r2SCAN+rVV10 predicts that the reaction Al(Me2amd)2* + F* + H(Me2amd)(g) → Al(Me2amd)3* + HF(g) (Me2amd = N,N'-dimethylacetamidinate) at a top Al atom (originally bonded to 3 O and 3 F) on surface-fluorinated α-Al2O3(0001), 15.3 F nm⁻² (1.37 nm² supercell) (remark: not checked against measurements; a state may be metastable) has a ΔE_uptake of the ligand of 2.04 eV. HSE06-D3(BJ)//r2SCAN+rVV10 predicts that the reaction Zr(NH2)2* + F* + NH3(g) → Zr(NH2)3* + HF(g) at a top Zr atom (originally bonded to 6 F) on ZrF4 (β polymorph), (100) surface (1.54 nm² supercell) (remark: not checked against measurements; a state may be metastable) has a ΔE_uptake of the ligand of 0.95 eV. ωB97M-V//r2SCAN+rVV10 gives the reaction Hf* + F* + SiCl4(g) → HfCl* + SiFCl3(g) at a top Hf atom (originally bonded to 5 F and 1 O) on amorphous HfO2 (6.7 F nm⁻²) (1.19 nm² supercell) (remark: not checked against measurements; one patch of a glass that a learned potential made; the surface is metastable, as it has a lower form) a ΔE_uptake of the ligand of -0.39 eV. RPBE//r2SCAN+rVV10 gives the reaction Zr(hfac)3* + F* + Hhfac(g) → Zr(hfac)4* + HF(g) at a top Zr atom (originally bonded to 6 F) on ZrF4 (β polymorph), (100) surface (1.54 nm² supercell) (remark: not checked against measurements; a state may be metastable; crowded by its periodic images) a ΔE_uptake of the ligand of -0.59 eV.